{"compound": "the reaction Al(CH3CH(CH2)CH3)(Cp)* → Al(Cp)* + CH3CH(CH2)CH3* on Al-terminated D023-ZrAl3(110)", "method": "rev-vdW-DF2", "remark": "this method missed its lab check; no saddle, as the path falls straight to the products", "energy of the proposed path's top above the adsorbed reactant [eV]": 0.05}
{"compound": "the reaction Si2H6* → SiH3SiH2* + H* on Si-terminated NbSi2(10-12) precovered with 9.1 Cl per nm²", "system": "1.53 nm² cell", "method": "r2SCAN+rVV10//rev-vdW-DF2", "remark": "the same calculation in rev-vdW-DF2 missed its lab check on clean surfaces' barriers; the surface itself rearranges; the layer rearranges into a lower form than its reference; an adsorbed state may be short-lived; it may split as it lands; the layer has a lower arrangement that the search missed; counts from the reactant's rearranged layer; the top may be too high, as its layer is in a higher form than the reactant's; the search may have missed a lower arrangement of the layer; may include a further rebuilding of the surface; the barrier may be far too high, as the top wasn't joined to the reactant; getting through the layer probably has a higher barrier; no saddle, as the path falls straight to the products", "energy of the proposed path's top above the adsorbed reactant [eV]": 1.04}
{"compound": "reaction AlH2(Cp)* → AlH(Cp)* + H* on Al/Cu-terminated η2-CuAl(001) (axes b < c < a)", "method": "RPBE//rev-vdW-DF2", "remark": "no saddle was found on the path; the top lies below the separated reactants or products", "energy of the proposed path's top above the adsorbed reactant [eV]": 0.20, "energy of the proposed path's top relative to the gas-phase reactant [eV]": -1.10}
{"compound": "conversion of surface-bound BH3 to surface-bound BH2 and one H adatom on Ir(111) with acac preadsorbed at an areal density of 3.1 nm⁻²", "system": "1.61 nm² cell, acac: acetylacetonate", "method": "rev-vdW-DF2", "remark": "this method missed its lab check on clean surfaces' barriers; an adsorbed state may be short-lived; the layer has a lower arrangement that the search missed; the search may have missed a lower arrangement of the layer; no saddle was found on the path; further bonds break past the saddle; the top lies below the separated reactants or products", "energy of the proposed path's top above the adsorbed reactant [eV]": 0.08}
{"compound": "the reaction HCOOH* → COOH* + H* on Rh(211) precovered with 1.7 (MeCp) per nm²", "system": "1.78 nm² cell", "method": "RPBE//rev-vdW-DF2", "remark": "the layer has a lower arrangement that the search missed; no saddle, as the path falls straight to the products", "energy of the proposed path's top above the adsorbed reactant [eV]": 0.12, "energy of the proposed path's top above the separately adsorbed products [eV]": 1.02}
{"compound": "reaction Al(acac)Cl2* → Al(acac)Cl* + Cl* on Al/Cu-terminated θ-CuAl2(101)", "system": "acac: acetylacetonate", "method": "optB88-vdW//rev-vdW-DF2", "remark": "the same calculation in rev-vdW-DF2 missed its lab check; no saddle, as the path falls straight to the products; the top lies below the separated reactants or products", "energy of the proposed path's top above the adsorbed reactant [eV]": -0.01, "energy of the proposed path's top relative to the gas-phase reactant [eV]": -1.27}
{"compound": "Al(CH3CH(CH2)CH3)(Cp)* → Al(Cp)* + CH3CH(CH2)CH3* at the Al-terminated Al3Ti(110) surface", "method": "optB88-vdW//rev-vdW-DF2", "remark": "the same calculation in rev-vdW-DF2 missed its lab check; no saddle, as the path falls straight to the products", "energy of the proposed path's top above the adsorbed reactant [eV]": 0.20}
{"compound": "cyclo[C(CH3)N(CH3)SiHN(CH3)]_ads → cyclo[C(CH3)N(CH3)SiN(CH3)]_ads + H_ads at the nickel (111) surface", "method": "RPBE//rev-vdW-DF2", "remark": "the barrier may be far too high, as the top wasn't joined to the reactant; no saddle, as the path falls straight to the products", "energy of the proposed path's top above the adsorbed reactant [eV]": 0.50}
{"compound": "the reaction Al(C2H5)2(Cp)* → Al(C2H5)2* + (Cp)* on Al/Co-terminated CoAl(110)", "method": "optB88-vdW//rev-vdW-DF2", "remark": "the same calculation in rev-vdW-DF2 missed its lab check; an adsorbate's ring lies on the surface, and has nearly left its metal; the program warned about an electronic state; no saddle was found on the path", "energy of the proposed path's top above the adsorbed reactant [eV]": 0.40}
{"compound": "reaction Ru(PhEt)(chd)* → Ru(PhEt)* + chd* on Ru(10-15) precovered with 5.9 CO per nm²", "system": "1.69 nm² cell, PhEt: ethylbenzene, chd: 1,3-cyclohexadiene", "method": "RPBE//rev-vdW-DF2", "remark": "a bond is so stretched that an adsorbate may be little more than its pieces; an adsorbate's ring lies on the surface, and has nearly left its metal; the barrier may be far too high, as the path may not begin at the reactant's lowest pose; the barrier may be far too high, as the top wasn't joined to the reactant; no saddle, as the path falls straight to the products; the reactant is unbound in this method, so this means little", "energy of the proposed path's top above the adsorbed reactant [eV]": 0.42}
{"compound": "the reaction TaCl5* → TaCl4* + Cl* on Si-terminated TaSi2(10-12) precovered with 3.9 N(CH3)2 per nm²", "system": "1.53 nm² cell", "method": "rev-vdW-DF2", "remark": "this method missed its lab check on clean surfaces' barriers; the layer rearranges into a higher form than its reference, and a lower one may exist; the barrier may be far too high, as the top wasn't joined to the reactant; no saddle, as the path falls straight to the products", "energy of the proposed path's top above the adsorbed reactant [eV]": 1.26, "energy of the proposed path's top relative to the gas-phase reactant [eV]": 0.60}
{"compound": "bond-breaking step Al(C2H5)3* → Al(C2H5)2* + C2H5* on Al/Ni-terminated NiAl(110) with a pre-adsorbed iPr-dad layer of 1.2 nm⁻²", "system": "1.64 nm² cell, iPr-dad: 1,4-diisopropyl-1,4-diazabutadiene", "method": "RPBE//rev-vdW-DF2", "remark": "no saddle, and the path may rise further; the reactant is unbound in this method, so this means little", "energy of the proposed path's top above the adsorbed reactant [eV]": 0.00}
{"compound": "reaction Al(C2H5)2(EtCp)* → Al(C2H5)2* + (EtCp)* on Al-terminated RuAl(100)", "method": "optB88-vdW//rev-vdW-DF2", "remark": "the same calculation in rev-vdW-DF2 missed its lab check; an adsorbate's ring lies on the surface, and has nearly left its metal; no saddle, and the path may rise further; the top lies below the separated reactants or products", "energy of the proposed path's top above the adsorbed reactant [eV]": 0.07}
{"compound": "the reaction Si2H6* → SiH3SiH2* + H* on Si-terminated Mo3Si(110) precovered with 8.9 Cl per nm²", "system": "1.35 nm² cell", "method": "RPBE//rev-vdW-DF2", "remark": "an adsorbed state may be short-lived; the layer rearranges into a higher form than its reference, and a lower one may exist; no saddle, and the path may rise further; the reactant is unbound in this method, so this means little", "energy of the proposed path's top above the adsorbed reactant [eV]": 2.13}